{"compound": "Cu2V3Sb(PO4)6", "space_group": "P1", "method": "r²SCAN+U", "μ0M [T]": 0.10, "spin polarization at the Fermi level [%]": 100}
{"compound": "Cs2TaNiSe4", "space_group": "C2/c", "method": "r²SCAN+rVV10", "μ0M [T]": 0.045}
{"compound": "Rb3Y3PuO8", "space_group": "R-3m", "method": "r2SCAN meta-GGA", "μ0M [T]": 0.17}
{"compound": "ScMg4", "space_group": "I4/m", "method": "r2SCAN meta-GGA", "μ0M [T]": 0.039, "spin polarization at the Fermi level [%]": 4}
{"compound": "MnFeGe", "space_group": "Pnma", "method": "r2SCAN meta-GGA", "μ0M [T]": 1.58, "spin polarization at the Fermi level [%]": -8}
{"compound": "NaBaNpBr6", "space_group": "P-31c", "method": "r²SCAN+U", "μ0M [T]": 0.14}
{"compound": "Na4NiIn3O8", "space_group": "R-3m", "method": "r²SCAN+U", "μ0M [T]": 0.062, "spin polarization at the Fermi level [%]": 100}
{"compound": "MnTaTe4", "space_group": "P-3m1", "method": "r²SCAN+rVV10", "μ0M [T]": 0.24, "spin polarization at the Fermi level [%]": 28}